{"formula": "orthorhombic Ag₅Au₂Bi", "sg": "Immm", "xc": "r2SCAN", "electronic DOS at the Fermi energy [per eV per atom]": 0.28}
{"formula": "rhombohedral Bi₄Co₆O₁₉", "sg": "R3", "xc": "r2SCAN+U", "electronic DOS at the Fermi energy [per eV per atom]": 0.21}